Calculated properties

formula; system; functional; remark; energy of mixing from MoSe2 and MoS2 as such sheets [meV/atom]
Mo3SeS5; nanosheet; DFT-PBE; doubtful: the cell and its end members may not have kept one structure; -0.032